Au2Rb2I3Cl3 [Fmm2] | DFT (PBE) | electron band mass: 0.19 mₑ